W(110), with half a layer of O in threefold hollows (2×1), surface W atom (bonded to O and 10 W, and to C of the adsorbate; 1.1 Å below the adsorbate-free surface's top heavy atom; one of 2 alike) beside the adsorbed product of the step AlMe3 → AlMe2* + Me*, coverage 0.88 per nm² by RPBE ΔSCF on r2SCAN+rVV10 geometries (remark: its lab check passed, but had no case like this; the product may have lower forms) -> core-level W 4f7/2 binding energy (from the Fermi level, calibrated to one measured line) 31.55 eV, core-level W 4f7/2 binding-energy shift (relative to the substrate's own line) 0.16 eV